Computed values

CF3⁻ + F dissociation channel of electron attachment to an isolated CF4 molecule | ωB97M-V//ωB97X-D3(BJ) (remark: not checked against measurements) | 0 K thermochemical limit for the reaction: 3.76 eV
gas-phase dissociative electron attachment e⁻ + GeMe(OMe)3 → GeMe(OMe)2⁻ + OCH3 | B2GP-PLYP-D3(BJ)//ωB97X-D3(BJ) (remark: not checked against measurements) | 0 K thermochemical limit for the reaction: 2.07 eV
gas-phase dissociative electron attachment e⁻ + ZnH(SiMe3) → ZnH⁻ + SiMe3 | r2SCAN-D4//ωB97X-D3(BJ) (remark: not checked against measurements) | 0 K thermochemical limit for the reaction: 1.95 eV
gas-phase dissociative electron attachment e⁻ + Ti(NMe2)(OH) → Ti(NMe2) + OH⁻ | r2SCAN-D4//ωB97X-D3(BJ) (remark: not checked against measurements; a ground state's spin is unsure) | 0 K thermochemical limit for the reaction: 3.59 eV
F⁺ fragment ion production via e⁻ + GeFI → GeI + F⁺ + 2e⁻ in the gas phase | B2GP-PLYP-D3(BJ)//ωB97X-D3(BJ) (remark: not checked against measurements) | 0 K thermochemical limit for the reaction: 22.61 eV
gas-phase dissociative electron attachment e⁻ + Ti(NMe2)(OH) → Ti(NMe2)⁻ + OH | PBE0-D3(BJ)//ωB97X-D3(BJ) (remark: not checked against measurements) | 0 K thermochemical limit for the reaction: 4.53 eV
EI fragmentation ZnH(SH) + e⁻ → [SH]⁺ + ZnH + 2e⁻ (gas phase) | r2SCAN-D4//ωB97X-D3(BJ) (remark: not checked against measurements) | 0 K thermochemical limit for the reaction: 13.97 eV
SiF(NH2) + F⁻ channel of DEA to gaseous SiF2(NH2) | ωB97M-V//ωB97X-D3(BJ) (remark: not checked against measurements) | 0 K thermochemical limit for the reaction: 1.01 eV
the gas-phase dissociative ionization e⁻ + SO2H2 → S(O)H2 + O⁺ + 2 e⁻ | CCSD(T)//ωB97X-D3(BJ) (remark: not checked against measurements) | 0 K thermochemical limit for the reaction: 17.84 eV
gas-phase DEA reaction e⁻ + GeH → Ge⁻ + H | PBE0-D3(BJ)//ωB97X-D3(BJ) (remark: not checked against measurements) | 0 K thermochemical limit for the reaction: 1.42 eV
gas-phase dissociative ionization e⁻ + SnCl3(StBu) → SnCl3⁺ + StBu + 2 e⁻ | ωB97M-V//ωB97X-D3(BJ) (remark: not checked against measurements) | 0 K thermochemical limit for the reaction: 11.53 eV
ionizing electron–SnF4(CO) collision in the gas phase that yields the SnF4 cation, a neutral CO fragment and 2 free electrons | r2SCAN-D4//ωB97X-D3(BJ) (remark: not checked against measurements) | 0 K thermochemical limit for the reaction: 13.91 eV
dissociative electron ionisation of an isolated SiHBr molecule into SiH⁺, atomic bromine and 2 outgoing electrons | r2SCAN-D4//ωB97X-D3(BJ) (remark: not checked against measurements) | 0 K thermochemical limit for the reaction: 11.98 eV
gas-phase dissociative ionization e⁻ + SiHMeCl2 → SiHCl2 + CH3⁺ + 2 e⁻ | ωB97M-V//ωB97X-D3(BJ) (remark: not checked against measurements) | 0 K thermochemical limit for the reaction: 13.75 eV
IrOCl3 + Cl⁻ channel of DEA to gaseous IrOCl4 | ωB97M-V//ωB97X-D3(BJ) (remark: not checked against measurements) | 0 K thermochemical limit for the reaction: -2.28 eV
reaction MoBr(CO)(g) + e⁻ → MoBr⁻(g) + CO(g) | ωB97M-V//ωB97X-D3(BJ) (remark: not checked against measurements) | 0 K thermochemical limit for the reaction: 0.06 eV
gas-phase dissociative electron attachment e⁻ + B(allyl)Me2 → BMe2 + allyl⁻ | B2GP-PLYP-D3(BJ)//ωB97X-D3(BJ) (remark: not checked against measurements) | 0 K thermochemical limit for the reaction: 3.21 eV
gas-phase dissociative ionization e⁻ + BCl2(dmae) → BCl2⁺ + dmae + 2 e⁻, dmae: 2-dimethylaminoethoxo | r2SCAN-D4//ωB97X-D3(BJ) (remark: not checked against measurements) | 0 K thermochemical limit for the reaction: 13.23 eV
gas-phase dissociative ionization e⁻ + GaMe(SiMe3) → Ga(SiMe3)⁺ + CH3 + 2 e⁻ | B2GP-PLYP-D3(BJ)//ωB97X-D3(BJ) (remark: not checked against measurements) | 0 K thermochemical limit for the reaction: 8.20 eV
gas-phase ion-pair formation e⁻ + CuH(vtms) → Cu(vtms)⁺ (rearranged) + H⁻ + e⁻, vtms: vinyltrimethylsilane | PBE0-D3(BJ)//ωB97X-D3(BJ) (remark: not checked against measurements) | 0 K thermochemical limit for the reaction: 8.23 eV
WO2 + Cl⁻ channel of DEA to gaseous WO2Cl | PBE0-D3(BJ)//ωB97X-D3(BJ) (remark: not checked against measurements) | 0 K thermochemical limit for the reaction: 1.37 eV
the gas-phase dissociative ionization e⁻ + SnF4(NCMe) → SnF3(NCMe) + F⁺ + 2 e⁻, NCMe: acetonitrile | ωB97M-V//ωB97X-D3(BJ) (remark: not checked against measurements) | 0 K thermochemical limit for the reaction: 22.18 eV
gas-phase dissociative electron attachment e⁻ + SbHMe2 → SbMe2⁻ + H | B2GP-PLYP-D3(BJ)//ωB97X-D3(BJ) (remark: not checked against measurements) | 0 K thermochemical limit for the reaction: 1.92 eV
the gas-phase dissociative ionization e⁻ + GaPhCl2 → GaPhCl + Cl⁺ + 2 e⁻ | B2GP-PLYP-D3(BJ)//ωB97X-D3(BJ) (remark: not checked against measurements) | 0 K thermochemical limit for the reaction: 17.29 eV